formula; symmetry; case; theory; remark; result
HfZrO4; Pc; Mg on Hf's site next to W on Hf's site, polar orthorhombic phase, Hf and Zr in alternate (001) planes, charge -2, spin 1, about C1 symmetry, nucleus: O with 1 W at 2.09 Å, 2 Zr at 2.16 to 2.25 Å and 1 Hf at 2.24 Å, 2.09 Å from the atom with the most spin; DD-PBE0 on HSE06 geometries; the sign means little, as η is near 1; ¹⁷O CQ 1.51 MHz
tetragonal ZrO2 (P42/nmc) with anion-sublattice substitution of 3.12% N and 3.12% H; -; supercell of Zr32O60N2H2, σij = 0 for all components; HSE06 on r²SCAN+rVV10 geometries; not checked against measurements; "highest occupied state relative to that of the ferroelectric Pca2_1 phase (anion alignment) 0.07 eV; E_CBM − E_CBM(polar Pca21 phase), aligned at the anions 0.00 eV"
amorphous Ga-Zn-O with Ga:Zn = 1:1; -; "Zn atom (bonded to 4 O; 3.74 Å from the defect) at an O vacancy (charge 0; the missing O was bonded to 1 Ga and 2 Zn; nearest metals Zn at 1.4 Å, Ga at 1.7 Å, Zn at 1.9 Å, Ga at 3.1 Å and Ga at 3.4 Å)"; HSE06 on r²SCAN geometries; "such values missed their lab check; a learned potential made the glass"; nuclear quadrupole coupling constant C_Q of ⁶⁷Zn 39.0 MHz
γ-InSe; R3m; interstitial Fe; HSE06 hybrid DFT; "a lower state may be missing; this method missed its lab check on levels"; "ZPL for capture of a valence-band hole (initial charge state +1) 0.68 eV; Franck-Condon shift dFC for capture of a hole by a center of charge +1 0.14 eV; peak photon energy emitted if hole capture by the +1 charge state is radiative 0.54 eV; emission bandwidth at 300 K for hole capture by a center of charge +1 0.20 eV"
Hf(NH3)F2(ads) → HfF2(ads) + NH3(ads) on mixed-terminated (Hf/N) HfN(100); -; -; harmonic transition-state theory on optB88-vdW//rev-vdW-DF2; the same calculation in rev-vdW-DF2 missed its lab check on barriers; "lg(k_fwd/s⁻¹) at 200 °C 3.3; lg(k_fwd/s⁻¹) at 300 °C 5.0; lg(k_fwd/s⁻¹) at 400 °C 6.2; 300 °C reverse rate constant per site at unit coverages, log10(k/s⁻¹) 5.7"
Si (silicon); Fd-3m; W interstitial at the vacancy-type Frank partial, Burgers vector 1/3⟨111⟩, line along ⟨110⟩, fault plane (111), core structure: 5/7 ring, with every atom fourfold, one defect per 15.4 Å of line; r2SCAN meta-GGA; this method missed its lab check; "defect–dislocation interaction energy at defect charge q = 0, with attraction counted as positive 1.53 eV; defect–dislocation interaction energy at defect charge q = +1, with attraction counted as positive 1.41 eV"
Zn(C2H5)2* → Zn(C2H5)* + C2H5* on Ru(0001) precovered with 11.8 F atoms/nm²; -; 1.02 nm² surface supercell; RPBE//rev-vdW-DF2; "only an estimate, as no saddle converged; a reactant or product has no intact minimum; the clean surface's value is doubtful; it binds differently on the clean surface"; ETS(covered) − ETS(clean), both relative to the gas phase -0.84 eV
F/Al(100) at a coverage of 0.8 atoms/nm²; -; recoil ejection of AlF from the surface, kick along the outward normal to the group AlF as a whole with ligands that it shared with its neighbours, which has 8 Al-Al and 1 F-Al bonds to the surface and whose Al lies 1.16 Å below the highest atom, 1.27 nm² cell at 0 K; PBEsol on r²SCAN geometries; the same calculation in r2SCAN missed its lab check on differences between elements' cohesive energies; unrelaxed removal energy of neutral AlF (all atoms fixed) 2.83 eV
a-In2O3; -; "In atom (bonded to 6 O; 2.26 Å from the defect) at an O vacancy (charge +2; the missing O was bonded to 3 In; nearest metals In at 2.2 Å, In at 2.3 Å, In at 2.4 Å, In at 3.1 Å and In at 3.2 Å)"; HSE06 on r²SCAN geometries; "such values missed their lab check, which had only other elements; a learned potential made the glass"; nuclear quadrupole interaction constant C_Q(¹¹⁵In) 198 MHz
clean 4H-SiC (11-20); -; "surface Si atom (bonded to 3 C, and to C of the adsorbate; 0.1 Å above the adsorbate-free surface's top heavy atom) beside reacted SiMe3Cl (split into C2H6ClSi (on C and Si) and CH3 (on Si)), surface coverage 0.93 nm⁻²"; r²SCAN on r²SCAN+rVV10 geometries; other products may be lower; "initial-state Bader charge of Si (no core hole) 2.76 e; Q_Bader of Si (final state, incl. core-hole charge) 1.74 e"
tetragonal hafnium dioxide; -; substitutional Cd on the Hf site; DD-RSH-CAM; -; "shortest Cd–O bond length, q = 0 2.22 Å; off-center displacement of Cd (charge state 0) 0.13 Å; shortest Cd–O bond length, q = -2 2.23 Å; off-center displacement of Cd (charge state -2) 0.00 Å"
hexagonal lanthanum(III) oxide; P-3m1; pair made of substitutional Ge on the La site and substitutional Si on the La site, charge +1, spin 1/2, about C1 symmetry, nucleus: O with 1 Ge at 1.80 Å and 3 La at 2.51 to 2.72 Å, 1.8 Å from the atom with the most spin, mean of 2 alike; PBEsol on HSE06 geometries; this charge is never the stable one; "isotropic part of the ¹⁷O hyperfine tensor -37.4 MHz; A_dip(¹⁷O) (A∥ = A_iso + 2A_dip) -15.8 MHz; ¹⁷O CQ -4.80 MHz; atomic spin population (Voronoi partitioning) 0.099 electrons"
amorphous In-Ga-O with In:Ga = 1:1; -; "O atom (bonded to 3 In; 3.76 Å from the defect) at interstitial H (charge -1; as a hydroxyl; nearest metals Ga at 2.3 Å, Ga at 2.6 Å, In at 2.6 Å, Ga at 2.6 Å and In at 2.7 Å)"; LAK on r²SCAN geometries; "such values missed their lab check; a learned potential made the glass; metals trap two of the electrons, and in HSE06 such forms are almost never as stable as charge +1; includes a lasting rearrangement of the glass"; electric quadrupole coupling constant C_Q of the O-17 nucleus 4.49 MHz
amorphous In-Zn-O with In:Zn = 5:1; -; O atom (bonded to 3 In and 1 Zn at 2.08 to 2.17 Å), defect-free, melt-quenched sample 4; r2SCAN meta-GGA; "such values missed their lab check; a learned potential made the glass"; "electric quadrupole coupling constant C_Q of the O-17 nucleus 2.77 MHz; electric field gradient asymmetry parameter 0.72"
wet-etch step in which OH⁻, with N(CH3)4⁺ present, breaks the Si-Si bond of SiF-Si at a corner of a ten-atom silicon cluster terminated by H (cluster model of the (111) Si face), in aqueous solution; -; 3 more waters included explicitly, 1 mol dm⁻³ etchant with its components already associated, proceeds associatively; PBE0-D3(BJ)/SMD//B3LYP-D4; "this method missed its lab check; the change with temperature is unreliable"; log₁₀(k_TST/s⁻¹) per bond (80 °C, [preassociated etchant] = 1 M) 4.7
atomic C on the FM Co(0001) surface; -; 2.1 × 10¹⁴ C atoms/cm², lowest-energy position; BEEF-vdW on rescaled rev-vdW-DF2 geometries; the same calculation in rev-vdW-DF2 missed its lab check on pure metals; formation energy of adsorbed carbon from CH4(g) with 2 H2(g) as byproduct (negative means exothermic) 2.14 eV
H-covered (000-1) surface of GaN; -; "reaction B(C2H5)3(g) + H* → B(C2H5)2* + C2H6(g) (exchange with a surface group; the molecule's C atom bonds to the surface group's H atom, and the rest of the molecule stays on the surface) at a surface N atom, 0.75 ML H coverage, 1.05 nm² surface cell"; RPBE//r²SCAN+rVV10; not checked against measurements; "E_ads of the unreacted molecule (negative = bound) 0.29 eV; energy of reaction between isolated reactants and isolated products -0.11 eV; ΔE_rxn from the separated reactants to the adsorbed products, prior to desorption 0.06 eV; desorption energy of the gaseous product -0.18 eV"
gaseous AsH2(OtBu); -; name: (tert-butoxy)arsine; binary-encounter-Bethe (BEB) theory on G0W0 levels//ωB97X-D3(BJ); this method missed its lab check; peak electron-impact total ionization cross section (TICS) 18.0 Å²
HfSiO4; I41/amd; Y on Hf's site next to a vacancy of O, in its lowest form at each charge; HSE06 hybrid DFT; not checked against measurements; "change in charged-state formation energy at EF = VBM, q = +1, hydrostatic ΔV/V = -1.5% 169 meV; change in charged-state formation energy at EF = VBM, q = +1, hydrostatic ΔV/V = +1.5% -182 meV; ΔE_form (-2% biaxial strain, (001) plane, q = +1, EF at VBM) 221 meV; ΔE_form (+2% biaxial strain, (001) plane, q = +1, EF at VBM) -263 meV; ΔE_form (-1% strain, uniaxial stress ∥ [100], q = +1, EF at VBM, most stable orientation) 5 meV; ΔE_form (+1% strain, uniaxial stress ∥ [100], q = +1, EF at VBM, most stable orientation) -124 meV"
Sc in place of one Ir atom 1.8 Å below the Ir(100) surface; -; -; RPBE on rescaled rev-vdW-DF2 geometries; "the same calculation in rev-vdW-DF2 missed its lab check on pure metals; the real surface reconstructs, unlike this one"; "substitution energy E_sub (Sc on the Ir site, elemental solid reference states) -2.09 eV; solute segregation energy (zero at the corresponding site 3.8 Å deep, negative where this site is more stable) -0.31 eV"
amorphous Ga-Zn oxide (Ga:Zn = 5:1); -; "O atom (bonded to 3 Ga and 1 Zn; 2.26 Å from the defect) at an O vacancy holding one H (charge -1; as H on metal; the missing O was bonded to 3 Ga; nearest metals Ga at 1.6 Å, Ga at 1.7 Å, Ga at 2.1 Å, Ga at 3.2 Å and Ga at 3.6 Å)"; LAK on r²SCAN geometries; "such values missed their lab check; a learned potential made the glass; metals trap two of the electrons"; electric quadrupole coupling constant C_Q of the O-17 nucleus 4.28 MHz
amorphous In-Zn-O with In:Zn = 1:1; -; "O atom (bonded to 4 In; 3.17 Å from the defect) at an O vacancy holding one H (charge +1; as H on metal; the missing O was bonded to 3 In and 1 Zn; nearest metals Zn at 1.8 Å, In at 2.2 Å, In at 2.3 Å, In at 2.8 Å and In at 2.9 Å)"; r2SCAN meta-GGA; "not checked against measurements; a learned potential made the glass; without the cell's charged background, about 0.2 eV higher per unit of positive charge; with the core hole its sign may differ"; "ΔEB(O 1s, initial state) with respect to the pristine-film O average 0.37 eV; initial-state O 1s core-level shift (CLS) from the same atom's binding energy in the pristine structure 0.12 eV"
the reaction Mo(CH2CHCH2)Cp(CO)2* → Mo(cyclo[CCHCHCHCH])(CH2CHCH2)(CO)2* + H* on Mo(321) precovered with 10.8 H per nm²; -; 1.67 nm² cell; RPBE//rev-vdW-DF2; "the barrier may be too high, as the path starts above the reactants' lowest state; the barrier may be too low, as DFT didn't follow the whole path"; energy of the activated complex relative to the reactant in the gas phase 1.08 eV
Ni2Al3; P-3m1; Ti dissolved, chemical potentials bounded by the elemental phases or spontaneous vacancy formation, competing compounds not considered; PBEsol on r²SCAN geometries; "the same calculation in r2SCAN missed its lab check; this route is in doubt"; "equilibrium activation energy Q for diffusion via Ni vacancies in the Ni-rich limit, measured from its lowest-energy site 6.39 eV; activation energy for Al-vacancy-mediated diffusion at equilibrium under Ni-rich conditions, referenced to the most stable site 2.65 eV; activation energy for Ni-vacancy-mediated diffusion at equilibrium under Al-rich conditions, referenced to the most stable site 2.25 eV; equilibrium activation energy Q for diffusion via Al vacancies in the Al-rich limit, measured from its lowest-energy site 3.69 eV"
the reaction iPr-dad* → 2 CH3CH(CH3)NCH* on Al-terminated NiAl(100); -; iPr-dad: 1,4-diisopropyl-1,4-diazabutadiene; r²SCAN+rVV10//rev-vdW-DF2; the same calculation in rev-vdW-DF2 missed its lab check; "ETS − EIS, with the adsorbed reactant as initial state 0.87 eV; energy of the activated complex relative to the reactant in the gas phase -3.60 eV"
bare α-Al2O3(0001); -; "Cl atom (in C2H6ClSi; bonded to Si) of reacted SiMe2Cl2 (split into C2H6ClSi (on O) and Cl (on Al)), coverage 0.73 per nm²"; HSE06 ΔSCF on r²SCAN+rVV10 geometries; "its lab check passed, but had no case like this; other products may be lower"; Cl 2p3/2 core-level binding energy (CLBE, from the surface's pre-adsorption vacuum level, aligned to one measured peak) 204.25 eV
reaction Rh(EtCp)(CO)2* → Rh(EtCp)(CO)* + CO* on Rh(111) precovered with 10.2 H per nm²; -; 1.57 nm² surface supercell; optB88-vdW//rev-vdW-DF2; the same calculation in rev-vdW-DF2 missed its lab check on clean surfaces' barriers; "ETS − EIS, with the adsorbed reactant as initial state 0.00 eV; energy of the activated complex relative to the reactant in the gas phase -3.14 eV; ETS(covered) − ETS(clean), both relative to the gas phase 0.24 eV"
bare (010) β-Ga2O3; -; "Cl atom (bonded to Ga of the surface; accepting an H bond from O) of reacted HCl (split into Cl (on Ga) and H (on O)), surface coverage 0.73 nm⁻²"; PBEsol ΔSCF on r²SCAN+rVV10 geometries; "its lab check passed, but had no case like this; the surface is metastable, as it has a lower form; other products may be lower"; Cl 2p3/2 core-level binding energy (CLBE, from the surface's pre-adsorption vacuum level, aligned to one measured peak) 204.65 eV
antiparallel bilayer of Sb2Te3 in AbCaB CbAcB stacking; -; stacking listed bottom to top, anions in uppercase; rev-vdW-DF2; not checked against measurements; "ΔV (top vacuum − bottom vacuum) 55.9 mV; interlayer shear frequency ωS in the rigid-layer model 13.4 1/cm; interlayer breathing frequency ωLB in the rigid-layer model 21.6 1/cm; electrostatic potential offset Δφ of the upper layer relative to the lower (averaged over atomic positions) 53.5 mV"
wurtzite AlN; P63mc; B on Al's site next to Y on Al's site, charge 0, Cs symmetry, local vibrational mode: the 2nd highest of 3; r2SCAN meta-GGA; may lie within the host's longitudinal optical band; ¹¹B→¹⁰B isotope shift of the harmonic frequency for the defect's B atom 24.4 1/cm
bond scission in CH2C(CH2)NC(CH2)N* to give CH2C(CH2)N* and CH2CN* on NiSi(010) with a mixed Ni–Si termination (axis convention b < a < c); -; -; rev-vdW-DF2; the barrier may be too low, as DFT didn't follow the whole path; "nitrogen-carbon distance in the activated complex (bond being broken) 2.23 Å; abs(ν_imag) at the TS, rigid slab 189 1/cm; total net Bader charge of the adsorbed species in the TS geometry -2.42 e; ZPE difference between transition state and initial state -0.09 eV"
AuAl2 (purple gold); Fm-3m; -; RPBE on rescaled r²SCAN geometries; not checked against measurements; area-normalized bulk ballistic conductance G_bal/A along [100] at 300 K 0.727 ×10¹⁵ S/m²